{"formula": "Mg2Ir2Ge(101) surface", "sg": "Immm", "case": "terminated by half a layer of Ge, with Mg beneath", "xc": "r2SCAN", "outward shift δz of outer Ge atoms with respect to mid-slab [Å]": -0.08}
{"formula": "C5H10ErNO8(10-2) surface", "sg": "P2_1", "case": "terminated by H (out of HO), with H, O (out of 3 O), H2N (out of H4NO), half a layer of C, CH, H, H (out of CHO), O (out of HO2), HO (out of HO2), CO (out of CHO), half a layer of C, H2O (out of H4NO), 2 O (out of 3 O), Er, C, O (out of HO) and HO beneath", "xc": "r²SCAN+rVV10", "outward shift δz of outer H atoms with respect to mid-slab [Å]": -0.31}
{"formula": "YB2C2(100) surface", "sg": "P4/mbm", "case": "terminated by half a layer of Y, with B beneath", "xc": "r2SCAN", "outward shift δz of outer Y atoms with respect to mid-slab [Å]": -0.20}
{"formula": "Ba9Sn3N2(10-10) surface", "sg": "P-3m1", "case": "terminated by half a layer of BaSn, with 2 Ba beneath", "xc": "r2SCAN", "outward shift δz of outer Ba atoms with respect to mid-slab [Å]": -0.26, "outward shift δz of outer Sn atoms with respect to mid-slab [Å]": -0.50}
{"formula": "Y9In3N2(10-10) surface", "sg": "P-3m1", "case": "terminated by half a layer of YIn, with 2 Y beneath", "xc": "r2SCAN", "outward shift δz of outer Y atoms with respect to mid-slab [Å]": -0.19, "outward shift δz of outer In atoms with respect to mid-slab [Å]": -0.29}
{"formula": "Cs2CrH4F10(001) surface", "sg": "P2_1/c", "case": "terminated by half a layer of F, with H, half a layer of F and Cs beneath", "xc": "r²SCAN+U", "outward shift δz of outer F atoms with respect to mid-slab [Å]": 0.13}
{"formula": "y-Y2Si2O7(001) surface", "case": "terminated by half a layer of Y, with O and 2 O beneath", "xc": "r2SCAN", "outward shift δz of outer Y atoms with respect to mid-slab [Å]": -0.37}
{"formula": "cubic Laves phase GdIr2(111) surface", "case": "terminated by half a layer of Ir, with Gd beneath", "xc": "r2SCAN", "outward shift δz of outer Ir atoms with respect to mid-slab [Å]": -0.11}
{"formula": "Fe3Al13(11-20) surface", "sg": "R3c", "case": "terminated by half a layer of Al, with 2 Al beneath", "xc": "r2SCAN", "outward shift δz of outer Al atoms with respect to mid-slab [Å]": -0.14}
{"formula": "βII-Li2FeSiO4(120) surface", "case": "Li-terminated, with FeO, half a layer of O and LiO beneath", "xc": "r²SCAN+U", "outward shift δz of outer Li atoms with respect to mid-slab [Å]": -0.11}
{"formula": "LaRuGe", "sg": "P4/nmm", "case": "(001) surface, ending in La over Ge", "xc": "r2SCAN", "outward shift δz of outer La atoms with respect to mid-slab [Å]": -0.08}
{"formula": "Ga2GeTe", "sg": "I-42d", "case": "(110) surface, ending in Ga over GeTe", "xc": "r²SCAN+rVV10", "outward shift δz of outer Ga atoms with respect to mid-slab [Å]": -0.57}
{"formula": "RuGa3", "sg": "P42/mnm", "case": "(100) surface, ending in half a plane of Ga over RuGa2", "xc": "r2SCAN", "outward shift δz of outer Ga atoms with respect to mid-slab [Å]": -0.12}
{"formula": "Bi2Cu3O8", "sg": "P21/c", "case": "(001) surface, ending in half a plane of Cu2O4 over BiO2", "xc": "r2SCAN", "outward shift δz of outer O atoms with respect to mid-slab [Å]": -0.05, "outward shift δz of outer Cu atoms with respect to mid-slab [Å]": -0.43}
{"formula": "AgMgNiF6(010) surface", "sg": "C2/c", "case": "Mg-terminated, with 2 F and NiF2 beneath", "xc": "r²SCAN+U", "outward shift δz of outer Mg atoms with respect to mid-slab [Å]": -0.26}
{"formula": "Cu6GeWS8(10-10) surface", "sg": "P6_3mc", "case": "terminated by half a layer of Cu4S4, with CuWS2 beneath", "xc": "r2SCAN", "outward shift δz of outer S atoms with respect to mid-slab [Å]": 0.06, "outward shift δz of outer Cu atoms with respect to mid-slab [Å]": -0.42}
{"formula": "GaVO4(100) surface", "sg": "C2/m", "case": "O-terminated, with V beneath", "xc": "r2SCAN", "outward shift δz of outer O atoms with respect to mid-slab [Å]": -0.27}
{"formula": "Sr2ZnBiN", "sg": "P21/m", "case": "(001) surface, ending in Sr over Bi", "xc": "r²SCAN+rVV10", "outward shift δz of outer Sr atoms with respect to mid-slab [Å]": -0.15}
{"formula": "Na2(NH3)2B12H12(0001) surface", "sg": "P-3m1", "case": "terminated by 3 H, with N and 3 H beneath", "xc": "r²SCAN+rVV10", "outward shift δz of outer H atoms with respect to mid-slab [Å]": -0.06}
{"formula": "La7GaBi2N2(103) surface", "sg": "I4/mmm", "case": "terminated by half a layer of La, with Bi beneath", "xc": "r²SCAN+rVV10", "outward shift δz of outer La atoms with respect to mid-slab [Å]": -0.22}
{"formula": "Mo2Cr3C2(010) surface", "sg": "C2/m", "case": "Mo2Cr3C2-terminated, with Mo2Cr3C2 beneath", "xc": "r2SCAN", "outward shift δz of outer Mo atoms with respect to mid-slab [Å]": -0.20, "outward shift δz of outer C atoms with respect to mid-slab [Å]": -0.09}
{"formula": "BaNi2Si", "sg": "Pmmn", "case": "(001) surface, ending in Ba over Ni2Si", "xc": "r2SCAN", "outward shift δz of outer Ba atoms with respect to mid-slab [Å]": -0.11}
{"formula": "SmAgSi(10-10) surface", "sg": "P-62m", "case": "terminated by half a layer of SmAgSi, with Ag beneath", "xc": "r2SCAN", "outward shift δz of outer Ag atoms with respect to mid-slab [Å]": -0.34, "outward shift δz of outer Si atoms with respect to mid-slab [Å]": -0.05, "outward shift δz of outer Sm atoms with respect to mid-slab [Å]": -0.10}
{"formula": "MnTiSb2O8(130) surface", "sg": "Cmmm", "case": "terminated by half a layer of Sb, with 2 O beneath", "xc": "r²SCAN+U", "outward shift δz of outer Sb atoms with respect to mid-slab [Å]": -0.30}
{"formula": "Y4ZrN5(100) surface", "sg": "I4/m", "case": "terminated by half a layer of ZrN, with YN beneath", "xc": "r2SCAN", "outward shift δz of outer Zr atoms with respect to mid-slab [Å]": -0.19, "outward shift δz of outer N atoms with respect to mid-slab [Å]": -0.07}
{"formula": "BiScO3", "sg": "C2/m", "case": "(100) surface, ending in O over Bi", "xc": "r2SCAN", "outward shift δz of outer O atoms with respect to mid-slab [Å]": -0.13}
{"formula": "LiNiH3(111) surface", "sg": "Pm-3m", "case": "terminated by half a layer of Ni, with LiH3 beneath", "xc": "r2SCAN", "outward shift δz of outer Ni atoms with respect to mid-slab [Å]": -0.98}
{"formula": "Li3Al2(10-11) surface", "sg": "R-3m", "case": "Li-terminated, with Al beneath", "xc": "r2SCAN", "outward shift δz of outer Li atoms with respect to mid-slab [Å]": 0.47}
{"formula": "Ga2GeSe", "sg": "I-42d", "case": "(001) surface, ending in half a plane of Ga over GeSe", "xc": "r2SCAN", "outward shift δz of outer Ga atoms with respect to mid-slab [Å]": -1.19}
{"formula": "Sb4(P2Se6)3(10-4) surface", "sg": "P2_1/c", "case": "Se-terminated, with Se and Se beneath", "xc": "r²SCAN+rVV10", "outward shift δz of outer Se atoms with respect to mid-slab [Å]": -0.04}
{"formula": "Ba2SrRuO6(101) surface", "sg": "I4/m", "case": "terminated by half a layer of Sr, with O beneath", "xc": "r2SCAN", "outward shift δz of outer Sr atoms with respect to mid-slab [Å]": -0.07}
{"formula": "Ba3Al2Ge2(001) surface", "sg": "Immm", "case": "Ba-terminated, with Ge beneath", "xc": "r2SCAN", "outward shift δz of outer Ba atoms with respect to mid-slab [Å]": 0.02}